Task: estimate the r²SCAN+rVV10 result for initially bare GaN(10-10), after replacing 2 N by 3 O at 1.0 places per nm² (in-plane supercell area: 0.99 nm2).
Answer: VBM of the upper half of the slab vs. vacuum -6.22 eV and lowest unoccupied state in the upper half of the slab, referenced to the vacuum level -4.40 eV